Computed values

Formula  System  Theory  Remark  DOS within ~0.2 eV of E$_{F}$ [states/eV per atom]
ε-Fe(0001)  5.8 Å film  LDA (VWN)  doubtful  1.255